| Crystal | Symmetry | Case | Functional | Theoretical band-gap energy [eV] | lab value |
|---|---|---|---|---|---|
| ordered Si₁.₅Ge₁.₅N₄ | No. 6 | - | HSE | 4.89 | - |
| 2H-zinc(II) sulfide(112̄0) slab | - | 7.6 Å thin film | HSE | 3.98 | bulk ZnS (2H, P63mc): band gap 3.91 eV (2 K, gap at Gamma) |
| Ir₂SbAsS₂(001) slab | No. 4 | 17.7 Å thin film | HSE06@PBE | 1.05 | - |
| Si₂GeP₃ | - | two-dimensional crystal | GLLB-SC | 2.89 | - |
| ZnAl2O4 spinel | Fd-3m | - | HSE06+D3(BJ) | 6.23 | - |
| MoW₂S₄Se₂ | No. 8 | - | HSE06@PBE | 1.28 | - |
| GaAlS₃ | No. 161 | - | LDA | 1.63 | - |
| AlN | F-43m | (110) surface, 6.2 Å film | HSE06@PBE | 3.71 | bulk AlN (zinc blende, F-43m): band gap 5.34 eV (indirect) |